First-principles data

Crystal & Space group & Case & Functional & Remark & Result \\
\hline
Mo5WIr4Ni2 & Cm & - & DFT (r2SCAN) & - & density 15.00 g/cm³; mean nearest-neighbor separation 2.678 angstrom; lattice constant a 26.67 angstrom; unit-cell edge length b 2.745 angstrom; length of lattice vector c 4.764 angstrom; interaxial angle β in the conventional cell 100.3 ° \\
Mg3Pt2PdGa3 & P31m & neutral Ga_Pt defect, supercell size: 27 atoms, reference: pure elements & OFR2 & doubtful: it includes the strain energy of another functional's geometry & formation energy 1.60 eV \\
Fe4CoNi11 & P4/mmm & - & EAM (force field) & - & compression modulus 160 GPa \\
Hg5Se3Te2 & Cm & - & hybrid DFT (HSE06) & - & calculated occupied-unoccupied gap 0.000 eV \\
AgInTeSe & I2_12_12_1 & - & SOGGA & - & VRH shear modulus G 13.73 GPa; Young's modulus E in the Hill approximation 37.74 GPa; mixing enthalpy with respect to I-42d AgInTe2 and I-42d AgInSe2 11.64 meV per atom; ν (Hill average) 0.374; polycrystalline longitudinal elastic wave velocity v_l 3.370 km/s; polycrystalline transverse sound velocity 1.512 km/s \\
SbTeCl & - & freestanding sheet & DFT-LDA & doubtful & valence band maximum below the vacuum level 5.83 eV \\
ZrCu2Zn & Fm-3m & neutral V_Cu defect, supercell size: 32 atoms, reference: pure elements & hybrid DFT (HSE06) & doubtful: it includes the strain energy of another functional's geometry & formation energy 0.95 eV \\
LaRuPdSi2 & I-4m2 & - & PET-MAD-S 1.6 (machine-learned potential) & - & formation enthalpy -0.92 eV/atom \\
Mg3Y4Ga & P4/mmm & In_Mg defect (next to 6 Mg and 8 Y), 1 of 12 replaced & DFT (r2SCAN) & - & density of states N(E) averaged over approximately E_F ± 0.4 eV 0.777 states/eV per atom \\
(100)-oriented NbPtPd4 surface & Cmmm & 3.9-Å-thick slab & hybrid DFT (HSE06) & - & calculated E_gap 0.00 eV \\
Na3MoCl6 & P-31c & Cr substituting for Mo, 1 in 4 & BEEF-vdW & - & net spin magnetisation per cell 11.96 Bohr magnetons; maximum local spin moment 2.931 Bohr magnetons \\
CaPtPdIn & F-43m & Hf_Ca defect, 1 of 8 replaced & OFR2 & doubtful: it includes the strain energy of another functional's geometry & substitution energy -1.10 eV \\
Nb4AlGeC2 & P-6m2 & - & TPSS & - & density of states N(E) averaged over approximately E_F ± 0.4 eV 0.415 states/eV per atom \\
RbNaMgO2 & - & slab model of the (001) surface, ~9 Å thick, indexed on the ordered crystal's axes, outermost Rb replaced by K & hybrid DFT (HSE06) & - & CBM depth below vacuum 1.44 eV \\
CaCo4In6 & I-42m & (001) surface, 9.5 Å film & DFT (PBEsol) & - & surface energy σ 1.41 J m⁻² \\
In3P2As & P6_3mc & - & DFT (r2SCAN) & - & lattice constant a 4.214 angstrom; length of lattice vector c 20.78 angstrom \\
V3Co & Pm-3n & - & SG4 & - & density of states N(E) averaged over approximately E_F ± 0.4 eV 1.053 states/eV per atom \\
ScSbO4 & P2_1/c & - & DFT (r2SCAN) & - & average distance between Sb and its 6 nearest neighbours 1.989 angstrom \\
Ti6PtGe2 & P-62m & - & PET-OMat-S (machine-learned potential) & - & C44 70.97 GPa; ν (Hill average) 0.322; polycrystalline longitudinal elastic wave velocity v_l 5.473 km/s; polycrystalline transverse sound velocity 2.803 km/s; θ_D from the mean sound velocity 366.1 K \\
(010)-oriented CaAu3Sn3 surface & P2_1/m & 4.7-Å-thick slab & DFT-LDA & doubtful & density of states N(E) averaged over approximately E_F ± 0.2 eV 0.347 states/eV per atom \\
Zr4AlGe7 & C2 & neutral V_Al defect, supercell size: 48 atoms, reference: pure elements & hybrid DFT (HSE06) & doubtful: it includes the strain energy of another functional's geometry & formation energy 2.05 eV \\
Sc2Co3Ga & P6_3/mmc & - & DFT (r2SCAN) & - & ν (Hill average) 0.318; polycrystalline longitudinal elastic wave velocity v_l 5.949 km/s; polycrystalline transverse sound velocity 3.070 km/s; θ_D from the mean sound velocity 426.5 K \\
Zn3S2Te & P3m1 & I_S defect (site 1 of 2), I doping level: 25% & OFR2 & doubtful: the moment doesn't fit the electron count, so bands are partly filled on this k-mesh & net spin magnetisation per cell 0.859 Bohr magnetons; maximum local spin moment 0.221 Bohr magnetons \\
Ag4CuIn3 & P3m1 & - & DFT (PBEsol) & - & density of states N(E) averaged over approximately E_F ± 0.4 eV 0.287 states/eV per atom \\